Calculated properties

Task: estimate the r2SCAN+rVV10 result for Mg$_2$RhH$_5$ in P4/nmm, #129.
Answer: ΔE$_f$ -0.39 eV per atom

Q: What does DFT (r2SCAN) give for Ca$_3$CoNi$_7$Cu in Cm, #8?
A: The ΔE$_f$ is -0.07 eV per atom.

Task: estimate the r2SCAN+U result for BaYb$_2$NiO$_5$ in Immm, #71.
Answer: ΔE$_f$ -2.89 eV per atom

Task: estimate the r2SCAN+rVV10 result for Mn$_2$OSe in I-42d, #122.
Answer: ΔE$_f$ -1.41 eV per atom